With r²SCAN, we obtain for a N substitutional on C (next to 2 Hf and 4 Ta) in HfTa3C4 (space group #221) (1 out of 16) (remark: doubtful) a substitution energy of -1.4 eV.

With GGA-PBE, we obtain for a neutral S vacancy in WMoS2Te2 (space group P-6m2) (24-atom cell, from the pure elements) (remark: doubtful: it includes the strain energy of another functional's geometry) a ΔEf of 3.1 eV.